First-principles data

1. Mo3Co3Al2 (space group R32), (10-10) surface, 4.0 Å film: HSE06 work function 4.2 eV
2. Sc4O (space group Cmce), (110) surface, 11.2 Å film: r2SCAN work function 2.9 eV